Computed values

NdBCSe (space group Cmce)
functional: r2SCAN+rVV10
formation enthalpy: -1.1 eV atom⁻¹